According to HSE06 on r2SCAN geometries, Si-substituted GaP (F-43m, P-site dopant fraction 6.25%, dopant concentration 1.5×10²¹ cm⁻³) (periodic array of neutral dopants, at the undoped r2SCAN lattice, no spin-orbit coupling) (remark: this method missed its lab check; the mass is rough, as the band is strongly mixed) has an optical effective mass of the holes of 0.460 m_e and a unscreened plasma energy of 2.15 eV.